Computed values

Ta5WC6 (space group C2/m), neutral Ta vacancy (site 3 of 3), 36-atom cell
functional: HSE06
density of states within about 0.4 eV of the Fermi energy: 0.209 states/eV per atom

Ti2TaNbC2 (space group P3m1)
functional: PET-OMat-S (machine-learned potential)
formation energy per atom: -0.60 eV/atom

NaAg2Cl3 (100) surface (space group I4/mmm), slab thickness = 5.8 Å
functional: MS1
ionization energy: 5.40 eV

RaSr2PdO5 (space group Immm)
functional: GGA-PBEsol
lattice parameter along the a axis: 3.965 Å
unit-cell parameter b: 5.966 Å
cell length c: 11.64 Å
density ρ: 7.088 g/cc
mean NN distance: 2.221 Å
mean Pd–neighbor distance (6 nearest neighbors): 2.023 Å

Co4Pt5Cu (space group Cm)
functional: GGA-PBEsol
formation energy per atom: 0.02 eV/atom

Sr4PBr5 (space group C2/m)
functional: OFR2
remark: doubtful: it includes the strain energy of another functional's geometry
formation energy per atom: -2.14 eV/atom

MgY2ZrO6 (space group P2_1/c), neutral missing magnesium atom, 40-atom supercell, referenced to the pure elements
functional: GGA-PBEsol
energy of formation: 9.25 eV

V2Pd3 (space group Cmcm)
functional: MS-B86bl
remark: doubtful: it includes the strain energy of another functional's geometry
formation energy per atom: -0.24 eV/atom